First-principles data

Within r²SCAN, NiAgSe₂ [R3̄m, #166] is found to have a modulus of rigidity (G) of 26.5 GPa, a modulus of elasticity in tension of 71.6 GPa, a Poisson ratio of 0.35, a theoretical density of 7.37 g cm⁻³, a modulus of hydrostatic compression of 81.6 GPa and a universal anisotropy index A^U of 0.84.
Within r²SCAN, Pt₆Fe₅Cr [Cmmm, #65] is found to have a N(EF) of 0.63 per eV per atom.
SmCaCsCl₆ [P3̄1c, #163] was studied in HSE (remark: 4f levels left out), where its calculated minimum direct band gap equals 6.83 eV.
Fe₉V₂Zr [R3̄m, #166] was studied in r²SCAN, where its EFG Vzz (Zr) equals 7.99 ×10²¹ V/m², its zirconium electric field gradient (EFG) asymmetry parameter equals 0.00, its magnitude of CQ(Zr) equals 34.0 MHz, its highest pure quadrupole resonance frequency of zirconium equals 10.2 MHz, its EFG Vzz (V) equals 1.10 ×10²¹ V/m² and its vanadium electric field gradient (EFG) asymmetry parameter equals 0.00.
Within r²SCAN, YCa₅ [Cm, #8] is found to have a V/N of 41 A^3/atom.
Within r²SCAN, PtCuBiS₃ [P2₁2₁2₁, #19] is found to have an occupied Pt 5d band centre relative to the VBM of -3.53 eV, a per-atom electron population of the occupied S(3p) states of 4.6 and an occupied S 3p band centre relative to the VBM of -3.96 eV.
Within r²SCAN+U shifted to the HSE06 gap, MnSnGeO6 [P42nm] is found to have an ordinary-ray index of refraction at a wavelength of 589 nm of 2.29 and a refractive index for 589 nm light polarised parallel to the c-axis of 2.42.
AuMnAgO₄ [Imma, #74] was studied in r²SCAN+U, where its first-neighbor distance r(Mn–O) equals 1.88 Å, its first-neighbor distance r(Au–O) equals 2.05 Å and its first-neighbor distance r(Ag–O) equals 2.19 Å.
Y2RuAg [Fm-3m] was studied in r²SCAN, where its wavelength at the reflectance minimum equals 400 nm and its R at the reflectance dip equals 40 %.
Within r²SCAN, YScGaGe [Amm2] is found to have a per-atom electron population of the occupied Ga(4p) states of 2.4, a DOS-weighted average of E − EF over occupied Ga 4p states of -2.37 eV, a per-atom electron population of the occupied Ge(4s) states of 1.3, a DOS-weighted average of E − EF over occupied Ge 4s states of -8.71 eV, a per-atom electron population of the occupied Ge(4p) states of 3.1 and a DOS-weighted average of E − EF over occupied Ge 4p states of -2.66 eV.
Within r²SCAN, Ga₂Zn₂Ca [I4/mmm, #139] is found to have a Fermi-level DOS projected onto Ca 3d orbitals (per eV per Ca atom) of 0.31, a Fermi-level DOS projected onto Zn 3d orbitals (per eV per Zn atom) of 0.014, a Fermi-level DOS projected onto Ga 4s orbitals (per eV per Ga atom) of 0.035 and a Fermi-level DOS projected onto Ga 4p orbitals (per eV per Ga atom) of 0.47.
Within r²SCAN+rVV10, PuTlCl₅ [C2/c, #15] is found to have a density of states effective mass for electrons of 12 mₑ, a Nc at 300 K of 1e+21 cm⁻³, an energy difference from the first conduction band to the next with the same spin of 0.00 eV, an opposite-spin CB edge relative to the overall CB minimum of 1.05 eV, a hole effective mass mh* of 3.3 mₑ and a DOS effective mass m*_DOS (holes) of 2.3 mₑ.
C₅H₈Cl₈N₆O₄P₆ [P1̄, #2] was studied in r²SCAN+rVV10, where its per-atom electron population of the occupied C(2p) states equals 2.7, its occupied C 2p band centre relative to the VBM equals -4.99 eV, its per-atom electron population of the occupied H(1s) states equals 0.7, its occupied H 1s band centre relative to the VBM equals -4.80 eV, its per-atom electron population of the occupied P(3p) states equals 1.4 and its occupied P 3p band centre relative to the VBM equals -5.83 eV.
La₅KTe₈ [I4̄, #82] was studied in r²SCAN+rVV10, where its mean Bader atomic volume of potassium equals 19.2 Å³, its mean Bader atomic volume of lanthanum equals 23.3 Å³ and its mean Bader atomic volume of tellurium equals 40.6 Å³.
MoPrO₄Cl [P2₁/c, #14] was studied in r²SCAN shifted to the HSE06 gap, where its refractive index for 589 nm light polarised parallel to the c-axis equals 2.13, its index of refraction along b at a wavelength of 589 nm equals 2.15 and its a-axis refractive index at 589 nm equals 2.16.
Within r²SCAN, Sc₄CPSe₂ [P2/m, #10] is found to have a plasma frequency of 3.44 eV, an rms electron group velocity at EF of 5.56 ×10⁵ m/s, a product of electrical resistivity ρ and carrier mean free path λ of 23.7 ×10⁻¹⁶ Ω m², a minimum plasma frequency of 2.90 eV, an ωp,max of 3.78 eV and a resistivity × MFP along the best axis of 20.8 ×10⁻¹⁶ Ω m².
Within r²SCAN, D022 NbPd3 [I4/mmm] is found to have an average partial charge on niobium by Bader partitioning of 1.50 e and an average partial charge on palladium by Bader partitioning of -0.50 e.
Within r²SCAN, Co₅Hf₂B₄ [Fmmm, #69] is found to have a plasma frequency of 3.20 eV, an rms electron group velocity at EF of 3.05 ×10⁵ m/s, a product of electrical resistivity ρ and carrier mean free path λ of 15.9 ×10⁻¹⁶ Ω m², a minimum plasma frequency of 2.43 eV, an ωp,max of 3.96 eV and a resistivity × MFP along the best axis of 11.1 ×10⁻¹⁶ Ω m².
Within r²SCAN, Au6Zn7 [R-3m] is found to have a per-atom electron population of the occupied Au(5d) states of 9.8, a DOS-weighted average of E − EF over occupied Au 5d states of -4.72 eV, a per-atom electron population of the occupied Zn(3d) states of 10 and a DOS-weighted average of E − EF over occupied Zn 3d states of -7.92 eV.
FeS₂O₆ [P1̄, #2] was studied in r²SCAN+U, where its modulus of rigidity (G) equals 19.2 GPa, its modulus of elasticity in tension equals 48.5 GPa, its Poisson ratio equals 0.26, its theoretical density equals 2.76 g cm⁻³, its modulus of hydrostatic compression equals 30.5 GPa and its universal anisotropy index A^U equals 1.6.
Within r²SCAN shifted to the HSE06 gap, Na₃PO₂S₂ [Pbca, #61] is found to have an a-axis refractive index at 589 nm of 1.76, an index of refraction along b at a wavelength of 589 nm of 1.81 and a refractive index for 589 nm light polarised parallel to the c-axis of 1.88.
Within r²SCAN, BiPd₆Ca [P4/mmm, #123] is found to have a modulus of rigidity (G) of 43.7 GPa, a modulus of elasticity in tension of 118 GPa, a Poisson ratio of 0.34, a theoretical density of 10.8 g cm⁻³, a modulus of hydrostatic compression of 126 GPa and a universal anisotropy index A^U of 0.57.
Within r²SCAN+rVV10, BaPtSb [I41md] is found to have a CIE 1976 lightness of 70, a CIELAB red-green coordinate a* of -1, a b* of 11 and a chroma (C*ab) of 11.
Pd3Au4Bi [Immm] was studied in r²SCAN, where its average interband contribution to Im(ε) in the 800–2500 nm range equals 40.